transition-state theory on rev-vdW-DF2//r2SCAN+rVV10 (no better than guessing on published processes) gives the initial uptake of MoCl5 after the inhibitor diethyl disulfide (100 Pa; a layer with a one-molecule gap in each cell wherever it stays) on bare Mo(110) versus amorphous Si$_3$N$_4$ with 4.3 NH$_2$ and 4.3 NH per nm² (p$_{precursor}$ = 10 Pa) (remark: this method missed its lab check on sticking probabilities; first steps on ideal surfaces, not a film's selectivity; one patch of a glass that a learned potential made; the slab has a lower form; this approach missed its lab check on selectivity; uptake on Mo(110) is rough; uptake on Si3N4 may be too high) a lg of the substrate-to-substrate uptake rate ratio, Mo(110) divided by Si$_3$N$_4$, T = 250 °C of 0.0 and a lg of the substrate-to-substrate uptake rate ratio, Mo(110) divided by Si$_3$N$_4$, T = 400 °C of 0.5.